formula  space group  system  method  remark  E_ads(dissociated H2O, adjacent fragments, r2SCAN) [eV]
La3Mg3Ru2  C2/m  (100) surface  r2SCAN meta-GGA  on the Mg side of (100), O next to La and Mg, H to La and Ru  -2.63
TiAsTe  Immm  (011) slab  r2SCAN meta-GGA  on (011), O next to Ti, H to As and Ti  0.54
stannite Cu2HgSnTe4  -  (112) slab  r2SCAN meta-GGA  on the Cu2HgSn side of (112), O next to Cu and Sn, H to Cu and Te  0.92
MnB4  Pnnm  (101) surface  r2SCAN meta-GGA  on (101), O next to B, H to B and Mn  -1.49